Calculated properties

* PbCaHf2O6 (space group P4/mmm), at 6 GPa: DFT (PBEsol) lattice constant a 5.717 Å, lattice constant c 4.041 Å, density 8.803 g/cm^3, nearest-neighbor distance averaged over all atoms 2.185 Å, d_min(Ca–first shell) 2.826 Å, distance from calcium to the furthest atom in its first coordination sphere 2.859 Å
* high-temperature hexagonal CsCuCl3 (space group P63/mmc), at 1 GPa: DFT (PBE) lattice constant a 7.176 Å, lattice constant c 5.958 Å, density 3.785 g/cm^3, nearest-neighbor distance averaged over all atoms 2.675 Å, d_min(Cl–first shell) 2.446 Å, distance from chlorine to the furthest atom in its first coordination sphere 2.446 Å; vs observed: CsCuCl3 (α, P63/mmc) at ambient pressure: a = 7.212, c = 6.141 Å (single crystal, 430 K, X-ray diffraction)